Within scalar-relativistic Hartree-Fock, the yttrium–tin neutral-atom pair in isolation (lowest electronic state found, relative to the separate atoms) (remark: not checked against measurements) is found to have a pair potential V(r) at r = 1.3 Å of 76.19 eV, a pair potential V(r) at r = 1.4 Å of 53.19 eV, a pair potential V(r) at r = 1.5 Å of 36.93 eV, a pair potential V(r) at r = 1.6 Å of 25.66 eV, a pair potential V(r) at r = 1.8 Å of 12.38 eV and a pair potential V(r) at r = 2 Å of 5.895 eV.
gaseous ZrMe (name: methylzirconium) was studied in ωB97M-V without VV10//ωB97X-D3(BJ) (remark: a ground state's spin is unsure), where its dipole moment equals 0.67 D.
Within r²SCAN, ZrO2:Sn (Pca2₁, Sn on 12.5% of cation sites) (stress-free, one quasi-random Zr28Sn4O64 cell, uniform polarization reversal with oxygen crossing the cation planes, through Pbcm) (remark: the same calculation in r2SCAN+rVV10 missed its lab check; real films switch at far lower fields) is found to have a forward intrinsic coercive field (maximum-slope estimate from the switching path) of 13.6 MV/cm and a homogeneous-switching coercive field from the path's steepest slope, backward of 13.7 MV/cm.
H atom transfer from adsorbed Si3H8 to the Si-terminated NiSi2(111) surface, leaving SiH3SiH2SiH2* was studied in harmonic transition-state theory on RPBE//rev-vdW-DF2 (remark: the reactant is unbound in this method, so this means little), where its log10(kf/s⁻¹) at 200 °C equals 3.5, its log10(kf/s⁻¹) at 300 °C equals 5.0 and its log10(kf/s⁻¹) at 400 °C equals 6.1.